DFT results

At the DFT-PBE level, PdNiGeSi (Pm) (+1.5% biaxial strain in the (001) plane) shows a V/N of 14.6 Å³/atom.

According to DFT-PBE, Al6Se7 (P21/m) (-1% biaxial strain in the (100) plane) has a unit-cell parameter a of 8.930 Å, a b of 3.785 Å, a lattice parameter c of 16.71 Å, a density ρ of 4.268 g/cc, an average nearest-neighbour interatomic distance of 2.544 Å and a min. Se–1NN distance of 2.482 Å.